First-principles data

tetragonal IrCo2Pt (I-4m2) / SevenNet-l3i5 (machine-learned potential) / lowest q = 0 optical phonon frequency ν_opt (minus sign if imaginary) 108.8 cm^-1